Calculated properties

[r²SCAN] LaBaO [P4/nmm], neutral O monovacancy, at the O-rich extreme: defect formation energy = 6.56 eV
[r2SCAN+U] V2O3 [Ibca], neutral V vacancy, V-rich: defect formation energy = 4.09 eV
[r2SCAN+rVV10] FeV2Se5 [Cmcm], neutral Se vacancy, Se-rich: defect formation energy = 1.21 eV
[r²SCAN] GaCoGe₂ [Cmcm], neutral Ga monovacancy, at the Ga-rich extreme: defect formation energy = -0.23 eV
[r²SCAN] thallium bismuth selenide [R3̄m], neutral Se monovacancy, at the Se-rich extreme: defect formation energy = 2.05 eV
[r²SCAN] InPt₂Tb [Pnma], neutral Pt monovacancy, at the Pt-rich extreme: defect formation energy = 1.80 eV
[r2SCAN+U] chromium orthovanadate-III, neutral vanadium monovacancy, at the V-rich extreme: defect formation energy = 10.46 eV
[r²SCAN] In₃Sc₁₀Sb₃ [P6̄2m], neutral Sc monovacancy, at the Sc-rich extreme: defect formation energy = 1.95 eV
[r2SCAN+rVV10] InSe₂ [C2/m], neutral Se monovacancy, at the Se-rich extreme: defect formation energy = 0.53 eV
[r2SCAN+rVV10] BiSbS₃ [Pnma], neutral Sb monovacancy, at the Sb-rich extreme: defect formation energy = 2.50 eV
[r²SCAN] BaAg2 [P6/mmm], neutral Ba vacancy, Ba-rich: defect formation energy = 2.76 eV
[r²SCAN] zincochromite (zinc chromite), neutral O monovacancy, at the O-rich extreme: defect formation energy = 5.26 eV
[r²SCAN] YZr4N4 [I4/m], neutral N vacancy, N-rich: defect formation energy = 3.98 eV
[r²SCAN] Pd₃K₂S₄ [Fddd], neutral S monovacancy, at the S-rich extreme: defect formation energy = 2.04 eV
[r2SCAN+rVV10] CdTmCsTe₃ [Cmcm], neutral Te monovacancy, at the Te-rich extreme: defect formation energy = 2.33 eV
[r²SCAN] CrSb₂S₄Br [C2/m], neutral Cr monovacancy, at the Cr-rich extreme: defect formation energy = 4.30 eV
[r²SCAN] Mn2ScO4 [Imma], neutral O vacancy, O-rich: defect formation energy = 4.28 eV
[r²SCAN] orthorhombic strontium molybdate(IV), neutral O monovacancy, at the O-rich extreme: defect formation energy = 5.54 eV
[r²SCAN] HfTi2N [Cmmm], neutral N vacancy, N-rich: defect formation energy = 4.57 eV
[r2SCAN+rVV10] Ag2CuPTe4 [I-4], neutral Cu vacancy, Cu-rich: defect formation energy = 0.09 eV
[r²SCAN] rock-salt scandium mononitride, neutral N monovacancy, at the N-rich extreme: defect formation energy = 3.27 eV
[r²SCAN] Zr₃YN₄ [R3̄m], neutral N monovacancy, at the N-rich extreme: defect formation energy = 3.64 eV
[HSE] TiSn2O6 [P42/mnm], neutral O vacancy, O-rich: defect formation energy = 4.09 eV
[r²SCAN] Th2AuZn3 [Fmmm], neutral Zn vacancy, Zn-rich: defect formation energy = 1.27 eV